| Crystal | Symmetry | Case | Functional | Remark | Result |
|---|---|---|---|---|---|
| La2PdAs | Cmcm | neutral Pd-on-As antisite, 32-atom cell | SOGGA | - | density of states within about 0.4 eV of the Fermi level 0.695 states/eV per atom |
| Ni5Al3 | Cmmm, #65 | Au-for-Ni substitution (Au(Ni)) (next to 6 Al and 6 Ni), 1 in 20 | r2SCAN+rVV10 | - | density of states within about 0.4 eV of the Fermi level 0.451 states/eV per atom |
| Y2RhSi2 | P4/mbm, #127 | - | OFR2 | - | density of states within about 0.2 eV of the Fermi level 0.505 states/eV per atom |
| Ba2YS3 | - | (10-10) film, about 14 Å thick (on the ordered crystal's own axes), with Sr for the outermost Ba | DFT (PBEsol) | - | mean distance to the nearest neighbour 2.849 Å; height between the outermost atoms 12.94 Å; distance from a replaced site to the nearest atom of the rest of the film 2.902 Å |
| V3RuCN | C2, #5 | - | DFT (r2SCAN) | - | calculated band gap 0.00 eV |
| CdHg2C3N6 | C2/m, #12 | - | B1WC | doubtful: it includes the strain energy of another functional's geometry | energy of mixing from CdCN2 and HgCN2 in the R-3m structure -0.235 meV/atom |
| La2GeS5 | Pbam, #55 | neutral S self-interstitial (S(i)), 32-atom cell | DFT (r2SCAN) | - | largest shift of a host atom 0.570 Å |
| Rb2KP | Cmcm, #63 | - | WC | doubtful: the gap is so narrow that the bands may be crossed or inverted | calculated band gap 0.09 eV |
| Li2Sn2Se3 | P-1 | Pd substituting for Li, 1 in 10 | DFT (PBEsol) | - | calculated gap between filled and empty levels 0.000 eV |
| TlMnSbI6 | P312, #149 | neutral I vacancy (V(I)), 27-atom cell | hybrid DFT (HSE06) | doubtful: the moment doesn't fit the electron count, so bands are partly filled on this k-mesh | calculated widest gap near the Fermi level 1.193 eV; calculated gap between filled and empty levels 0.000 eV; net spin moment of the cell 15 μB; largest spin moment on one atom 4.701 μB |
| YScIrNi (110) | F-43m, #216 | 9.2 Å film | HISS | - | work function 3.44 eV |
| wurtzite magnesium selenide | P6_3mc, #186 | Bi-for-Se substitution (Bi(Se)), 1 in 36 | DFT (LDA) | - | net spin moment of the cell 1.004 μB; largest spin moment on one atom 0.422 μB |